Simulation summary

| Crystal | System | Theory | Remark | out-of-plane polarization at the film center normalized to the bulk value [%] |
|---|---|---|---|---|
| a shorted capacitor of polar (Pca21) Hf0.5Zr0.5O2 (001) between Ti-ended TiN(111) electrodes | 8 cation planes thick, ordered alloy, rock-salt TiN strained to fit the film, abrupt single-domain model, polarization counted from cubic fluorite, with 1/2 O removed and 1/2 N added for each outermost cation at its top interface, polarized away from the top interface | r2SCAN+rVV10 | not checked against measurements; the film became distorted at an interface | 87 |